When an In atom (bonded to 5 O; 3.84 Å from the defect) at an O vacancy (charge 0; the missing O was bonded to 3 Ga; nearest metals Ga at 1.4 Å, Ga at 1.7 Å, Ga at 2.4 Å, Ga at 3.5 Å and In at 3.6 Å) in amorphous mixed oxide of indium, gallium and zinc in the atomic proportions 1:4:1 is calculated with r2SCAN meta-GGA (remark: not checked against measurements; a learned potential made the glass; with the core hole its sign may differ), the initial-state contribution to the In 1s binding energy shift from the average over In atoms in the defect-free film is -0.07 eV and the initial-state In 1s core-level binding energy shift relative to the same atom in the defect-free structure is -0.11 eV. We ran TASK on r2SCAN+rVV10 geometries on (001)-oriented polar orthorhombic Hf0.5Zr0.5O2 (space group Pca2_1) between short-circuited tantalum-terminated TaN(111) electrodes (8 cation planes thick, ordered alloy, rock-salt TaN strained to fit the film, abrupt single-domain model, polarization counted from cubic fluorite, with 1 O added for each outermost cation at its top interface, polarized toward the top interface) (remark: not checked against measurements; an electrode reconstructed) and found that its out-of-plane electric field in the film (negative when opposite to the polarization) is -2.7 MV/cm. When one impact of a neutral 25 eV Ar atom on HCl-treated α-cristobalite SiO2(101), 4.9 single silanols and 4.9 added HCl per nm² (θi = 0°, b = 1.69 Å from H at +0.7 Å and 1.79 Å from O at 0 Å relative to the top, T_slab = 0 K) is calculated with r2SCAN molecular dynamics (remark: not checked against measurements; a longer run might end differently; one trajectory, not a mean), the post-relaxation number of broken bonds between the remaining slab atoms is 0.00. We ran LAK on r2SCAN geometries on an O atom (bonded to 3 Ga; 2.26 Å from the defect) at interstitial H (charge -1; as a hydroxyl; nearest metals Ga at 2.2 Å, Zn at 2.5 Å, Ga at 2.5 Å, Ga at 2.7 Å and Ga at 3.1 Å) in amorphous oxide of Ga and Zn in the atomic ratio 5:1 (remark: such values missed their lab check; a learned potential made the glass; metals trap two of the electrons; includes a lasting rearrangement of the glass) and found that its electric quadrupole coupling constant C_Q of the O-17 nucleus is 4.41 MHz.